Computed values

[r2SCAN] Ac3AsS3 (space group R3c), neutral sulfur vacancy (V(S)), S-rich: defect formation energy = 4.76 eV
[r2SCAN] CsCaPO4 (space group I-4), (101) surface: surface energy γ = 0.38 J m-2